Calculated properties

- single Ag adatom on clean InAs(110): r²SCAN+rVV10 (remark: this method missed its lab check on barriers; the program warned about an electronic state) hopping diffusion barrier in the second easiest direction 0.867 eV